GeSe₂ in non-crystalline form, reaction Se-Se + HF → Se-F + H-Se of one molecule with one Se-Se bond, at one 2.41 Å bond picked for a low transition state and for a low product, with the attacked Se bonded to 1 Ge and 1 Se, and the leaving Se to 1 Ge and 1 Se at an angle of 86° to the bond, with the molecule beside it, before it reacts / r²SCAN+rVV10 (remark: a learned potential made the glass) / Bader charge on Se at the site of attack: -0.24 e / q_Bader(leaving Se): -0.27 e / Bader effective charge of the F atom originating from the molecule: -0.79 e / AIM charge on the hydrogen atom being transferred: 0.73 e